Calculated properties

clean Si(100)-p(2×2) with buckled dimers, surface Si atom (bonded to 3 Si, and to Cl of the adsorbate; 0.3 Å below the adsorbate-free surface's top heavy atom) beside the adsorbed product of the step SiMe3Cl → SiMe3* + Cl*, at a coverage of 0.85/nm² by r²SCAN+rVV10 (remark: the product may have lower forms) → shortest bond length Si-Si 2.36 Å, longest bond length Si-Si 2.41 Å, bond length Si-Cl (to the adsorbate) 2.09 Å